Calculated properties

KNa3Ga4Se6 (C2/m), start: r²SCAN, carriers: electrons by G0W0 from r2SCAN, with spin-orbit coupling where it matters, averaged at 300 K, over all directions -> mean effective mass of conduction electrons from one-shot GW 0.25 m_e